Computed values

monoclinic HfO2 (P21/c, No. 14), Nb-for-Hf substitution adjacent to a C-for-O substitution, charge state +3, at the O site coordinated by 3 Hf at 2.04–2.14 Å by r2SCAN → Bader charge of Hf (one atom 3.1 Å from the defect's centre) 2.64 e, Bader charge of Hf (one atom 3.2 Å from the defect's centre) 2.63 e, Bader charge of Hf (one atom 3.3 Å from the defect's centre) 2.60 e, Bader charge of O (one atom 3.4 Å from the defect's centre) -1.32 e, Bader charge of O (one atom 3.8 Å from the defect's centre) -1.29 e, Bader charge of O (one atom 3.9 Å from the defect's centre) -1.35 e